ordered Hf0.5Zr0.25Ti0.25S2 (space group P2/m) by PET-OMat-S+D3(BJ) (machine-learned potential) → cell volume per atom 21 A^3/atom
MnZnO2 (space group P1) by HSE06 hybrid DFT → maximum site-projected spin moment 4.014 μB
Sr3ZrTi2O9 (space group P-3m1), +1.5% uniaxial strain along [0001] by rigid-ion Morse (force field) → E_strain 2.265 meV per atom, uniaxial normal stress (compression negative) 3.774 GPa
AlGa2P3 (space group I-4m2) by HSE06@PBE → computed lowest direct bandgap 2.506 eV
CdHg4Se5 (space group I-4m2) by Stillinger-Weber (force field) → cell volume per atom 28 A^3/atom
BaPbCu2O4 (space group Amm2) by MACE-MPA-0 (machine-learned potential) → cell volume per atom 16 A^3/atom
ZnPbO2 (space group P4mm), +1.6% uniaxial strain along [110] by vdW-DF-cx (remark: doubtful: it relaxed to a cell whose proportions differ from the given one's by over 8%) → E_strain 2.417 meV per atom, uniaxial normal stress (compression negative) 3.254 GPa
RbK2Fe2O4 (space group Fdd2) by PBE+U → a-axis lattice constant 6.065 angstrom, lattice parameter b 11.68 angstrom, unit-cell parameter c 17.64 angstrom
InGa5P3As3 (space group Pm) by GGA-PBEsol → harmonic average of the effective mass of holes over crystal directions 0.315 m_0
SnSSe, 2D sheet by HSE06@PBE (remark: doubtful) → E_vac − E_VBM 6.4 eV
NbC (space group P-6m2) by GGA-PBEsol → DOS within ~0.2 eV of EF 0.802 states/eV per atom, mean Fermi speed 3.737 10⁵ m/s, total energy with respect to the NaCl-type structure 427.6 meV per atom
ordered InTe0.5Se0.25S0.25 (space group P3m1) by PBE+D3 → cell volume per atom 32 A^3/atom